According to HSE06, a (010)-oriented surface of RbNa₂AuO₂ (Pnnm, no. 58) (10.1 Å film) has a calculated smallest direct gap of 2.490 eV. According to LDA, a 2D sheet of ScI₃ (R3̄, no. 148) (1 layer) (remark: doubtful: it includes the strain energy of another functional's geometry) has a ΔEf of -1.7 eV/atom. At the vdW-DF2 level, the (001) surface of Pd6AuIn5 (Immm) (20.5 Å film) shows a density of electronic states g(E) within roughly 0.2 eV on either side of the Fermi level of 0.398 states/eV per atom. At the HSE06 level, a neutral missing gallium atom in In₄Ga₃Sb₇ (R3, no. 146) (28-atom cell) shows a calculated widest band gap in the vicinity of the Fermi level of 0.343 eV and a calculated occupied-unoccupied gap of 0.000 eV. At the SevenNet-0 (machine-learned potential) level, PtRh3Ni2Al6 (I4mm) shows a transverse sound velocity vt of the polycrystalline aggregate of 1.592 km s⁻¹ and a Debye temperature ΘD from the average sound velocity of 227.6 K. At the TASK level, the (11-20) surface of LaOH (R-3m) (4.0 Å film) (remark: doubtful) shows a calculated bandgap of 4.5 eV. At the r²SCAN+SOC level, a neutral missing selenium atom in YScAsSe (R3m, no. 160) (52-atom cell, from the pure elements) (remark: doubtful: it includes the strain energy of another functional's geometry) shows a defect formation energy of 4.8 eV. According to LDA, a (100)-oriented surface of Ti₅ZnSb₂ (I4/mcm, no. 140) (10.4 Å film) has an electron work function of 4.1 eV. At the HSE06 level, Hf₂ZrTiN₂ (Amm2, no. 38) shows a density of electronic states g(E) within roughly 0.4 eV on either side of the Fermi level of 0.342 states/eV per atom. At the r2SCAN level, LaRhNiSnAs (P4/nmm, no. 129) shows a ΔEf of -0.9 eV/atom. According to WC, a neutral I vacancy (2-fold site) in Zr6CI12 (R-3) (38-atom cell, from the pure elements) (remark: doubtful: it includes the strain energy of another functional's geometry) has a defect formation energy of 3.3 eV. According to PET-OMat-S (machine-learned potential), CoGa₂ (Cmcm, no. 63) has a ΔEf of -0.2 eV/atom. According to r²SCAN+SOC, a neutral native rhodium interstitial in Ba₅Rh₂Au (Fmmm, no. 69) (32-atom cell, from the pure elements) (remark: doubtful: it includes the strain energy of another functional's geometry) has a defect formation energy of 0.3 eV. At the MACE-MPA-0 (machine-learned potential) level, a sulfur-on-oxygen substitution (next to 2 Sb) in Ba₃AlSb₂O₉ (P3̄m1, no. 164) (1 in 18) shows a substitutional energy of 3.9 eV. At the rev-vdW-DF2 level, Pt₅PdTe₉S₃ (Cm, no. 8) shows a calculated bandgap of 0.0 eV. According to WC, a (100)-oriented surface of TiAgAl₂ (I4̄m2, no. 119) (3.9 Å film) has an electron work function of 3.9 eV. According to r²SCAN+rVV10, a titanium-on-antimony substitution (next to 6 Te) in GeSb₄STe₆ (P3̄m1, no. 164) (1 in 16) has a net μ_spin per cell of 1 Bohr magnetons. According to PBEsol, Ra₂ZnBi₂ (Ibam, no. 72) has a Hill shear modulus of 14.80 GPa, an E_VRH of 38.09 GPa, a Poisson's ratio (Voigt–Reuss–Hill average) of 0.287, a longitudinal wave velocity of the polycrystalline aggregate of 2.492 km s⁻¹ and a transverse sound velocity vt of the polycrystalline aggregate of 1.363 km s⁻¹. At the PBEsol level, a (010)-oriented surface of Sr₂Ga₂Ge (C2/m, no. 12) (6.3 Å film) shows an electron work function of 3.1 eV. According to PBEsol, a (010) film of MnPdTe4 (about 8 Å thick ({11-20} on the underlying hexagonal axes), with Ni for the outermost Mn) (remark: doubtful) has a density of electronic states g(E) within roughly 0.2 eV on either side of the Fermi level of 0.594 states/eV per atom. According to HISS, a (100)-oriented surface of Cs₂PbCl₂Br₂ (I4/mmm, no. 139) (8.4 Å film) has a calculated smallest direct gap of 3.939 eV. At the r2SCAN level, Ga₈As₃PSb₄ (R3̄m, no. 166) shows a ΔEf of 0.0 eV/atom. According to HSE06, BaAu2GaAl (I-4m2) (remark: doubtful: it includes the strain energy of another functional's geometry) has a ΔEf of -0.6 eV/atom. At the PBEsol level, a cadmium-on-indium substitution (next to 8 In and 4 Y) in YScIn₆ (P4/mmm, no. 123) (1 in 24) shows a density of electronic states g(E) within roughly 0.4 eV on either side of the Fermi level of 0.425 states/eV per atom.